compound, system, functional, remark, intensity-weighted average harmonic wavenumber [cm-1]
α-cristobalite SiO2(101) surface with 4.9 single silanol groups per nm², "band of the bend of OH bonded to Si (2 modes per cell) at the reacting site before the step Y-O-H* + HfCl4 → Y-O-HfCl3* + HCl (earlier: YCp3 binds at O-H and loses Cp as CpH, then H2O replaces the grafted group's Cp with OH, releasing CpH (twice)), 1.6 nm² cell", DFT-PBEsol, "such values missed their lab check in r2SCAN+rVV10; one OH had gained or lost an atom beforehand, which the equation doesn't show", 1014